Calculated properties

Compound & Case & Theory & Remark & Highest filled level relative to the vacuum (on the atom's side) [eV] & Lowest empty level relative to the vacuum (on the atom's side) [eV] \\
\hline
one Ti atom on free-standing monolayer 1H-MoTe2 with two Te vacancies, one in each face and as close as they can be & where it lands, in a periodic sheet of 61 atoms & HSE06+rVV10 on r²SCAN+rVV10 geometries & - & -5.06 & -3.74 \\
one Ir atom on a free-standing octahedral (1T) HfS$_{2}$ monolayer missing one S atom from its upper face & adsorption from the upper side, 47 sheet atoms per supercell & r²SCAN+rVV10 & - & -6.60 & -6.17 \\
one Ir atom on a free-standing octahedral (1T) PtSe$_{2}$ monolayer missing one Se atom from the upper face and a nearest Se atom from the lower face & initial adsorption site, periodic layer of 46 atoms per supercell & r²SCAN+rVV10 & - & -5.45 & -4.73 \\
single Fe atom on freestanding h-BN monolayer with a 21.8° tilt grain boundary of pentagon-heptagon (5-7) pairs containing N-N bonds & adsorption from the upper side, 96 sheet atoms per supercell & r²SCAN+rVV10 & the cell has a second, opposite boundary & -3.81 & -2.28 \\
one Bi atom on free-standing monolayer 1H-MoS2 with one S vacancy in the upper face & where it lands from above, in a periodic sheet of 80 atoms & r²SCAN+rVV10 & - & -5.74 & -5.43 \\
single Au atom on free-standing monolayer 1H-WSe$_{2}$ with a single W vacancy & adsorption from the upper side, 80 sheet atoms per supercell & r²SCAN+rVV10 & - & -4.90 & -4.51 \\
Li adatom on freestanding h-BN monolayer with a B vacancy, biaxially stretched by 2% & initial adsorption site, periodic layer of 71 atoms per supercell & r²SCAN+rVV10 & - & -5.76 & -4.38 \\
Ru adatom on a free-standing GaSe monolayer containing a single top-layer Se vacancy & adsorption from the upper side, 63 sheet atoms per supercell & r²SCAN+rVV10 & - & -5.72 & -4.48 \\